LAK on r²SCAN geometries predicts that an In atom (bonded to 6 O; to 5 O without the defect; 3.72 Å from the defect) at interstitial H (charge -1; as H on metal; nearest metals In at 1.9 Å, In at 2.0 Å, In at 2.8 Å, In at 3.0 Å and In at 3.3 Å) in non-crystalline In₂O₃ (remark: such values missed their lab check, which had only other elements; a learned potential made the glass; usually not the lowest form at this charge) has a quadrupole coupling C_Q of ¹¹⁵In of 175 MHz.

DFT (r2SCAN) predicts that an In atom (bonded to 4 O; to 5 O without the defect; 2.45 Å from the defect) at an O vacancy holding one H (charge +1; as H on metal; the missing O was bonded to 3 In and 1 Ga; nearest metals In at 2.3 Å, In at 2.4 Å, Ga at 2.4 Å, In at 2.5 Å and Ga at 2.8 Å) in amorphous oxide with a metal composition of In:Ga:Zn = 2:3:1 (remark: such values missed their lab check, which had only other elements; a learned potential made the glass; the sign means little, as η is near 1) has a quadrupole coupling C_Q of ¹¹⁵In of -76 MHz and a field-gradient asymmetry η of 1.

LAK on r²SCAN geometries gives an In atom (neighbours O at 2.04, 2.05, 2.09, 2.17 and 2.24 Å; nearest metal Ga at 3.06 Å; 2.64 Å from the defect) at interstitial H (charge +1; as a hydroxyl; nearest metals Ga at 2.4 Å, Zn at 2.5 Å, In at 2.6 Å, In at 3.1 Å and Zn at 3.1 Å) in melt-quenched amorphous InGaZnO₄ (quench rate 3 K/ps) (remark: such values missed their lab check, which had only other elements; a learned potential made the glass) a quadrupole coupling C_Q of ¹¹⁵In of 265 MHz and a field-gradient asymmetry η of 0.25.

DFT (r2SCAN) predicts that an In atom (bonded to 5 O; 3.58 Å from the defect) at an O vacancy with one H 3.3 Å away (charge -1; as H on metal; the missing O was bonded to 2 Ga and 1 Zn; the metals nearest to the vacant site are Ga at 1.6 Å, In at 2.0 Å, Ga at 2.2 Å, Zn at 3.3 Å and In at 3.7 Å) in amorphous oxide with a metal composition of In:Ga:Zn = 10:1:1 (remark: such values missed their lab check, which had only other elements; a learned potential made the glass; it may ionize in a larger cell; metals trap two of the electrons, and in HSE06 such forms are almost never as stable as charge +1; includes a lasting rearrangement of the glass) has a quadrupole coupling C_Q of ¹¹⁵In of 90 MHz and a field-gradient asymmetry η of 0.87.